DFT results

ordered W₀.₂₅Mo₀.₇₅Te₂ (#160), (101̄7) surface by r2SCAN+rVV10 (remark: may be polar) -> surface energy σ 0.56 J/m2
BH₄Pd₅ (#79) by r2SCAN meta-GGA -> cell volume per atom 9.3 Å³/atom
Be₂GeS₄ (#121) by r2SCAN+rVV10 -> bulk modulus B0 66 GPa
O₃Rh₂ (#60) by r2SCAN meta-GGA -> E_form -0.89 eV/atom; vs measured: O3Rh2 (phase not stated): formation enthalpy = -383 kJ/mol, or -0.7939 eV/atom (298 K)
TeTi₂ (#129) by r2SCAN+rVV10 -> mass density 5.75 g/cm^3, energy above the lowest-energy combination of other phases 65 meV/atom, cohesive energy of the solid 4.62 eV/atom, electronic DOS g(EF) 0.45 per eV per atom
CrH₂O₄V (#6) by HSE06 hybrid DFT -> computed smallest direct gap 3.21 eV
Sn3As4 (P-43m) by r2SCAN+rVV10 -> mass density 5.65 g/cm^3, cohesive energy of the solid 3.30 eV/atom
FeRuSi4 (Cmce) by r2SCAN meta-GGA -> E_form -0.41 eV/atom
CGaNb₃ (#63) by r2SCAN meta-GGA -> electrical resistivity due to phonon scattering at room temperature in the direction of highest conductivity (r²SCAN plus any spin-orbit coupling correction) 37.62 μΩ cm
SrSc4O6 (Cmcm) by r2SCAN meta-GGA -> mass density 4.55 g/cm^3, energy above the lowest-energy combination of other phases 78 meV/atom, cohesive energy of the solid 6.61 eV/atom, electronic DOS g(EF) 0.33 per eV per atom
A15 Mo₃Pt (#223) by r2SCAN meta-GGA -> intermediate principal plasma energy normalized to the largest 1, fraction of incident solar radiation absorbed by a flat surface 30 %, visible light transmittance of a film 200 nm thick 0.00 %, −Re(ε)/Im(ε) at a wavelength of 555 nm 0.32, reflectance at 555 nm 69 %, reflectance difference between polarizations at 555 nm 0 points
double perovskite MgO₆Sr₂Te (#87) by r2SCAN, averaged at 300 K, over all directions -> mean hole effective mass mh* 1.90 mₑ
B₂BeGeP₄ (#82) by r2SCAN meta-GGA -> total magnetic moment per atom 0.00 μB per atom
K3Ga2V3O12 (C2/c) by r2SCAN+U -> E_form -2.32 eV/atom
Al₂Ba₃Si₃Zn (#189) by r2SCAN+rVV10 -> bulk modulus B0 52 GPa
As₂BiIn₂ (#187), (101̄0) surface by r2SCAN+rVV10 (remark: perhaps lowered by a distortion) -> surface energy σ 0.47 J/m2
GaP (#58), temperature: 300, bands: hse06, carriers: holes, doping: 19 by strained cells' stresses (r2SCAN) -> P-wave modulus (AMSET input) 154 GPa
Be₃F₈LiNO (#146) by r2SCAN+D3 -> E_form -2.77 eV/atom
Ba2VWO6 (Fm-3m) by r2SCAN+U, with HSE06's ε∞ -> static dielectric constant κ 18.0
Au₃Cs₂ (#166) by r2SCAN, from the optical spectrum -> Drude plasma energy ħω_p 4.01 eV
BN (#216), (110) surface by r2SCAN+rVV10 -> surface energy σ 3.32 J/m2
hexagonal AgNiO₂ (#194) by r2SCAN meta-GGA -> total magnetic moment per atom 0.25 μB per atom
Au5Zn4Al (P4/mmm) by r2SCAN meta-GGA -> total magnetic moment per atom 0.00 μB per atom
perovskite LuNiO₃ (#62) by r2SCAN meta-GGA -> total magnetic moment per atom 0.20 μB per atom
Cu₂RbTaTe₄ (#40), temperature: 300, bands: hse06, carriers: electrons, doping: 19 by AMSET without the carriers' screening of phonons (r2SCAN's bands fitted to HSE06's, with spin-orbit coupling) -> μe (AMSET, 300 K) 4 cm2/V·s, electron mobility μe at room temperature along the second-highest-mobility axis (AMSET) 4 cm2/V·s, POP share of the total electron scattering rate at room temperature (pure crystal) 98 %, polar optical phonon scattering rate of electrons in the pure crystal at room temperature 194.7 per ps, μe (n = 10¹⁹ cm⁻³, 300 K, AMSET) 4 cm2/V·s, n-type electrical conductivity from AMSET at a carrier density of 10¹⁹ cm⁻³ and T = 300 K 6 S/cm
KLiLaTaO5 (P4/nmm) by r2SCAN meta-GGA -> total magnetic moment per atom 0.00 μB per atom
As₃LaZn₃ (#62) by HSEsol -> computed energy band gap 0.40 eV
BiSe₂Ti (#166) by r2SCAN+rVV10 -> plasma energy along the a direction 5.04 eV, plasma frequency ωp along b 5.04 eV, plasma frequency for light polarized along c 2.41 eV, ħω_p (largest principal component) 5.04 eV
Bi2Ti2O7 (P31), gap: own, wavelength: 589, thickness: 500 by r2SCAN with independent particles and r2SCANh's gap, where absorption reaches 1 per μm -> photon energy at α = 1 × 10⁴ cm⁻¹ 3.76 eV
LaOS (#64) by strained cells' stresses (r2SCAN) -> P-wave modulus (AMSET input) 150 GPa
Po₂Te₃Th (#63) by r2SCAN+D4 -> shear modulus G 8 GPa, Young's modulus E 20 GPa
zinc-blende AlP (#216) by r2SCAN+rVV10 -> bulk modulus B0 92 GPa; vs measured: bulk modulus = 95 GPa